compound  symmetry  case  experiment  method  result
MgO5Zn4  I-4, tetragonal  -  -  DFT-PBEsol  length of lattice vector a 7.196 angstrom; unit-cell edge length c 4.552 angstrom; mass density 5.155 g/cm³; mean nearest-neighbour distance 1.969 angstrom; minimum distance between any two atoms 1.968 angstrom
In2AlPAs2  P3m1  Cd substituting for In (next to 1 As and 3 P), 1 in 8  -  DFT-PBE  length of lattice vector a 4.195 angstrom; unit-cell edge length c 10.37 angstrom; doped-site bond distance d_avg, averaged over the 4 nearest neighbours 2.597 angstrom; change in cell volume per atom -0.321 %
In  Im-3m  Ag substituting for In, 1 in 32  -  DFT-PBEsol  length of lattice vector a 3.709 angstrom; doped-site bond distance d_avg, averaged over the 8 nearest neighbours 3.030 angstrom; change in cell volume per atom -1.238 %
tetragonal spinel LiNbO4Zn  -  -  a = 6.079, c = 8.401 Å (spinel-type, tetragonal, powder)  DFT-PBEsol  length of lattice vector a 6.063 angstrom; unit-cell edge length c 8.347 angstrom
C2SiTi  P3m1, trigonal  point defect As_{C} (next to 1 Si and 3 Ti), (0001) biaxial strain ε∥ = -1.5% (ordered-cell indexing), 1 of 16 sublattice sites  -  DFT-PBEsol  length of lattice vector a 3.131 angstrom; unit-cell edge length c 10.93 angstrom; doped-site bond distance d_avg, averaged over the 4 nearest neighbours 2.315 angstrom; change in cell volume per atom 2.431 %
Bi2Se  P-3m1, trigonal  point defect Fe_{Bi} (site 3 of 4), with 12.5% iron  -  rev-vdW-DF2  length of lattice vector a 4.038 angstrom; unit-cell edge length c 24.08 angstrom; doped-site bond distance d_avg, averaged over the 6 nearest neighbours 2.745 angstrom; change in cell volume per atom -8.932 %
Cd2HgS5Zn2  R3m, rhombohedral  point defect Ag_{Zn} (site 2 of 2), site fraction 1/8  -  DFT-r2SCAN  length of lattice vector a 4.017 angstrom; unit-cell edge length c 49.86 angstrom; doped-site bond distance d_avg, averaged over the 4 nearest neighbours 2.527 angstrom; change in cell volume per atom 0.602 %
COTi2  R-3m, rhombohedral  -  -  DFT-PBEsol  length of lattice vector a 3.006 angstrom; unit-cell edge length c 15.01 angstrom; mass density 5.247 g/cm³; mean nearest-neighbour distance 2.111 angstrom; minimum distance between any two atoms 2.080 angstrom
HgTe8Zn7  Pm, monoclinic  -  -  DFT-PBEsol  length of lattice vector a 7.503 angstrom; cell length b 4.332 angstrom; unit-cell edge length c 14.37 angstrom; lattice angle β of the conventional cell 100.0 deg
O2Si  I41/amd, tetragonal  point defect B_{Si}, site fraction 1/10  -  DFT-PBEsol  length of lattice vector a 3.553 angstrom; unit-cell edge length c 8.252 angstrom; doped-site bond distance d_avg, averaged over the 6 nearest neighbours 1.813 angstrom; change in cell volume per atom -0.818 %
Zr2Si2SeS  P4mm  -  -  DFT-PBEsol  length of lattice vector a 3.538 angstrom; unit-cell edge length c 8.309 angstrom; mass density 5.581 g/cm³; mean nearest-neighbour distance 2.624 angstrom; mean Zr–neighbor distance (9 nearest neighbors) 2.770 angstrom
B2O6PbSn  R-3, rhombohedral  -  -  DFT-PBEsol  length of lattice vector a 4.979 angstrom; unit-cell edge length c 16.90 angstrom
InN2Y  R-3m, rhombohedral  -  -  DFT-PBE  length of lattice vector a 3.441 angstrom; unit-cell edge length c 16.17 angstrom; mass density 6.961 g/cm³; mean nearest-neighbour distance 2.400 angstrom; minimum distance between any two atoms 2.399 angstrom
Ge2O6Sn  C2/c, monoclinic  vanadium substitutional on Sn, site fraction 1/4  -  DFT-r2SCAN  length of lattice vector a 9.984 angstrom; cell length b 9.001 angstrom; unit-cell edge length c 5.595 angstrom; doped-site bond distance d_avg, averaged over the 6 nearest neighbours 1.960 angstrom; change in cell volume per atom -1.054 %
zinc-blende AgI  -  point defect Na_{Ag}, site fraction 1/16  -  DFT-r2SCAN  length of lattice vector a 6.605 angstrom; doped-site bond distance d_avg, averaged over the 4 nearest neighbours 3.028 angstrom; change in cell volume per atom 1.308 %
orthorhombic CaO3Sn  -  -  a = 3.92 Å (perovskite, cubic or pseudocubic perovskite cell, on the paper's own axes), density 5.572 g/cm³ (perovskite type, X-ray cell volume)  DFT (LDA)  length of lattice vector a 5.649 angstrom; cell length b 7.819 angstrom; unit-cell edge length c 5.455 angstrom; mass density 5.700 g/cm³; mean nearest-neighbour distance 2.101 angstrom; mean Sn–neighbor distance (6 nearest neighbors) 2.056 angstrom